We ran GGA-PBEsol on CaO3 in #41 ((001)-plane biaxial strain: +1%) and found that its lowest optical phonon frequency at Γ (imaginary shown as negative) is 86.38 cm^-1, its orientationally averaged electronic relative permittivity ε_r,∞ is 3.265 and its directionally averaged long-wavelength refractive index is 1.807. We ran GGA-PBEsol on TiWCN in #109 and found that its bulk modulus B is 329 GPa. We ran MACE-MPA-0 (machine-learned potential) on Ag2GaSn in #123 and found that its formation enthalpy is 0.04 eV per atom. When chalcopyrite MgSiN2 in I-42d is calculated with r²SCAN, the volume is 10.6 A^3/atom. We ran GGA-PBEsol on NiCuAs in #129 and found that its volume is 13.0 A^3/atom. We ran DFT-LDA on Ti3Ge in #223 and found that its formation enthalpy is -0.50 eV per atom. We ran r2SCAN+rVV10 on ordered VGe0.25Sn0.75 in #38 and found that its formation enthalpy is 0.43 eV per atom. We ran r²SCAN on Ga2Al2N3P in #35 ((001)-plane biaxial strain: +0.5%) and found that its calculated minimum direct energy gap is 0.490 eV. When FeNi5 in Cmmm is calculated with r2SCAN+rVV10, the density of states N(E) averaged over approximately E_F ± 0.2 eV is 0.681 states/eV per atom, the spin polarization P close to the Fermi level is -55.82 % and the largest single-site spin moment (m_max) is 3.150 Bohr magnetons. We ran DFT-LDA on YSc3Al4Sn4 in #8 (remark: doubtful: it includes the strain energy of another functional's geometry) and found that its formation enthalpy is -0.47 eV per atom. We ran DFT-LDA on MgAgCu2 in P4/mmm and found that its formation enthalpy is -0.04 eV per atom. We ran PET-MAD-S 1.6 (machine-learned potential) on HfPdZn4 in #123 and found that its bulk modulus B is 106 GPa.